Ni1 Rh1 Ta1 in P6_3/mmc was studied in DFT (r2SCAN) (remark: doubtful), where its mean density of states in a window of roughly ±0.2 eV centred on EF equals 0.377 states/eV per atom. Ca1 Ga4 Pt3 in P4/mmm was studied in DFT (r2SCAN), where its mean density of states in a window of roughly ±0.2 eV centred on EF equals 0.403 states/eV per atom. Within optB88-vdW, Ca1 Cu2 Ge2 in I4/mmm is found to have a mean density of states in a window of roughly ±0.2 eV centred on EF of 0.305 states/eV per atom. Within WC, Ag2CuSbS4 in I-42m is found to have a mean density of states in a window of roughly ±0.2 eV centred on EF of 0.231 states/eV per atom, a G_Hill of 15.96 GPa, a Young's modulus E in the Hill approximation of 44.33 GPa, a c11 of 75.20 GPa, a c12 of 58.33 GPa and a c13 of 61.75 GPa.